First-principles data

Formula; System; Functional; Remark; Result
MoO2Cl2* on NH-precovered Mo(110), 7.1 NH nm⁻²; cell cross-section 1.12 nm^2; rev-vdW-DF2; "the layer rearranges into a higher form than its reference, and a lower one may exist; an adsorbed state may be short-lived; it may split as it lands; the layer has a lower arrangement that the search missed; the search may have missed a lower arrangement of the layer"; "d_min(Mo_ads-Mo_surf) 2.51 Å; shortest Cl–Mo bond length between adsorbate and surface 2.59 Å; shortest O–Mo bond length between adsorbate and surface 2.10 Å; maximum Mo–Cl bond distance in the adsorbate 2.53 Å; maximum Mo–O bond distance in the adsorbate 2.11 Å"
MoO(OH)Cl2 bound to the (001) face of β-Mo2N terminated by both molybdenum and nitrogen; -; rev-vdW-DF2; -; "d_min(Mo_ads-Mo_surf) 2.78 Å; shortest Cl–Mo bond length between adsorbate and surface 2.48 Å; shortest O–Mo bond length between adsorbate and surface 2.01 Å; maximum Mo–Cl bond distance in the adsorbate 2.49 Å; maximum Mo–O bond distance in the adsorbate 2.06 Å; internal O-H bond length of the adsorbate 0.98 Å"